With r2SCAN meta-GGA, we obtain for FePd7 in I4/mmm a largest atomic moment of 3.58 μB, a magnetisation of 0.57 T, a size of the spin polarisation at Fermi level of 59 % and a lead of parallel spins over the best other order of 47 meV per magnetic atom.

Calculations on TiNiYS5 in #55 with r²SCAN+rVV10 yield a largest atomic moment of 0.79 μB, a magnetisation of 0.08 T, a size of the spin polarisation at Fermi level of 100 % and a lead of parallel spins over the best other order of 13 meV per magnetic atom.

With r2SCAN meta-GGA, we obtain for Sc3Ge2 in #127 (remark: the magnetic order is undecided) a largest atomic moment of 0.05 μB, a magnetisation of 0.03 T, a size of the spin polarisation at Fermi level of 9 % and a lead of parallel spins over the best other order of 0.0 meV per magnetic atom.

Calculations on ordered Sc0.8Al0.2N in #156 with r2SCAN meta-GGA yield a largest atomic moment of 0.27 μB, a magnetisation of 0.01 T, a size of the spin polarisation at Fermi level of 45 % and a lead of parallel spins over the best other order of 4 meV per magnetic atom.

Calculations on Ga2In2FeO6N in #186 with r²SCAN+U yield a largest atomic moment of 3.69 μB, a magnetisation of 0.00 T and a lead of parallel spins over the best other order of -354 meV per magnetic atom.

Calculations on InCr2Ti in #99 with r2SCAN meta-GGA (remark: the magnetic order is undecided) yield a largest atomic moment of 3.00 μB, a magnetisation of 0.00 T and a size of the spin polarisation at Fermi level of 0.00 %.

With HSE06 hybrid DFT, we obtain for Cu3BiCs2F11 in #8 a largest atomic moment of 0.83 μB, a magnetisation of 0.00 T and a lead of parallel spins over the best other order of -22 meV per magnetic atom.

Calculations on MnLaAsTe in #59 with r²SCAN+rVV10 yield a largest atomic moment of 4.05 μB, a magnetisation of 0.00 T and a lead of parallel spins over the best other order of -347 meV per magnetic atom.

With r2SCAN meta-GGA, we obtain for ZnCu4O3 in #47 a largest atomic moment of 0.63 μB, a magnetisation of 0.00 T, a size of the spin polarisation at Fermi level of 0.00 % and a lead of parallel spins over the best other order of -26 meV per magnetic atom.

With r2SCAN meta-GGA, we obtain for V3Sc2LuGe3 in #71 a largest atomic moment of 1.99 μB, a magnetisation of 0.00 T and a size of the spin polarisation at Fermi level of 0.00 %.

With r²SCAN+U, we obtain for Al2NiO4 in #74 a largest atomic moment of 1.67 μB, a magnetisation of 0.00 T and a lead of parallel spins over the best other order of -7 meV per magnetic atom.

With r2SCAN meta-GGA, we obtain for Np3Si in I4/mmm a largest atomic moment of 3.37 μB, a magnetisation of 0.00 T, a size of the spin polarisation at Fermi level of 0.00 % and a lead of parallel spins over the best other order of -40 meV per magnetic atom.

With r2SCAN meta-GGA, we obtain for Cu2BaO3 in #43 a largest atomic moment of 0.47 μB, a magnetisation of 0.00 T and a lead of parallel spins over the best other order of -5.9 meV per magnetic atom.

Calculations on GaZnFeGe in #14 with r2SCAN meta-GGA (remark: the magnetic order is undecided) yield a largest atomic moment of 0.69 μB, a magnetisation of 0.00 T, a size of the spin polarisation at Fermi level of 0.00 % and a lead of parallel spins over the best other order of -3.6 meV per magnetic atom.

Calculations on NiAgKF6 in #216 with r²SCAN+U yield a largest atomic moment of 1.46 μB and a magnetisation of 0.00 T.

With r²SCAN+rVV10, we obtain for Bi2PdHfO6 in R-3m (remark: the magnetic order is undecided) a largest atomic moment of 0.45 μB, a magnetisation of 0.00 T, a size of the spin polarisation at Fermi level of 0.00 % and a lead of parallel spins over the best other order of -1 meV per magnetic atom.